Simulation summary

r2SCAN meta-GGA predicts that Ti3Ag2Ge3 in C2/m, monoclinic has a mean atomic volume of 16.4 Å³ per atom.

r2SCAN+rVV10 predicts that GeSb2Se6 in P-31m, trigonal has a mean atomic volume of 26.2 Å³ per atom.

r2SCAN+rVV10 gives Sc2TiSnO6 in P-3, trigonal a mean atomic volume of 13.7 Å³ per atom.

r2SCAN+rVV10 predicts that Ag2ZnSnS3 in P4/nmm has a mean atomic volume of 21.3 Å³ per atom.

r2SCAN meta-GGA gives LiCr4GaC2 in Pmma a mean atomic volume of 11.6 Å³ per atom.

r2SCAN+rVV10 predicts that SnF3 in P-1 has a mean atomic volume of 14.3 Å³ per atom.

r2SCAN meta-GGA predicts that Zn2Al2O5 in I2_12_12_1, orthorhombic has a mean atomic volume of 9.5 Å³ per atom.

r2SCAN meta-GGA gives La6CoIn2 in I4/mmm, tetragonal a mean atomic volume of 31.9 Å³ per atom.

r2SCAN meta-GGA predicts that LaGa3O6 in Pnma, orthorhombic has a mean atomic volume of 12.6 Å³ per atom.

r2SCAN meta-GGA predicts that Sr2CoGaAsO3 in P4/nmm, tetragonal has a mean atomic volume of 14.9 Å³ per atom.

r2SCAN+rVV10 predicts that HgTl2Te in P4/mmm, tetragonal has a mean atomic volume of 30.1 Å³ per atom.

r2SCAN meta-GGA gives Ti3Fe4Ge in Im-3m, cubic a mean atomic volume of 12.2 Å³ per atom.